tetragonal Nb$_{2}$Pt$_{9}$Au (P4/mmm, No. 123), neutral missing Nb atom (V$_{\mathrm{Nb}}$), cell size N$_{atoms}$ = 24
functional: r2SCAN meta-GGA
density of states within about 0.4 eV of the Fermi level: 0.733 states/eV per atom

trigonal La$_{2}$Pd$_{4}$InAl (P-3m1, No. 164), Sn incorporated on the In sublattice (Sn$_{\mathrm{In}}$), 1 out of 4
functional: rSCAN
density of states within about 0.4 eV of the Fermi level: 0.536 states/eV per atom

monoclinic Zr$_{5}$Ru (C2/m, No. 12), Ti incorporated on the Zr sublattice (Ti$_{\mathrm{Zr}}$) (13-fold site), 1 out of 30
functional: r2SCAN meta-GGA
density of states within about 0.4 eV of the Fermi level: 1.089 states/eV per atom

orthorhombic CaPtPb$_{2}$O$_{6}$ (Cmmm, No. 65)
functional: HSE06 hybrid DFT
density of states within about 0.4 eV of the Fermi level: 0.078 states/eV per atom

monoclinic Mg$_{6}$ZnAl (C2/m, No. 12)
functional: mBEEF
density of states within about 0.4 eV of the Fermi level: 0.373 states/eV per atom

tetragonal BaIrGe$_{3}$ (I4mm, No. 107), Sb incorporated on the Ge sublattice (Sb$_{\mathrm{Ge}}$) (4-fold site), 1 out of 15
functional: r²SCAN+SOC
density of states within about 0.4 eV of the Fermi level: 0.364 states/eV per atom

Ba3AlO5 (I4/mcm), Cd substituting for Al, 1 in 8
functional: vdW-DF-cx
density of states within about 0.4 eV of the Fermi level: 0.876 states/eV per atom

orthorhombic Ti$_{3}$NbGe$_{8}$ (C222, No. 21), neutral Ge-on-Ti antisite (Ge$_{\mathrm{Ti}}$) (site 1 of 2), cell size N$_{atoms}$ = 24
functional: HSE06 hybrid DFT
density of states within about 0.4 eV of the Fermi level: 0.295 states/eV per atom